{"compound": "chlorinated monoclinic HfO2(-111) slab with a terminal Cl density of 2.3 nm⁻² and a bridging Cl density of 6.9 nm⁻²", "system": "reaction Cl* + RuO4 → RuO4Cl* (bound by one of its O in the place of that Cl), in-plane cell area 1.31 nm², pressure of the gas 10 Pa", "method": "transition-state theory on optB88-vdW//r²SCAN+rVV10", "remark": "r2SCAN+rVV10 missed its lab check on sticking probabilities; includes the strain of a crowded layer", "activation energy for reaction out of the adsorbed state from the Arrhenius equation at 250 °C [eV]": 1.11, "log10[k(250 °C)/s⁻¹] for the adsorbed precursor state reacting": 0.3, "base-10 logarithm of the reverse rate coefficient in s⁻¹ at 250 °C": 9.9, "base-10 logarithm of the per-site forward rate in s⁻¹ at 250 °C, assuming no reverse reaction": -7.7}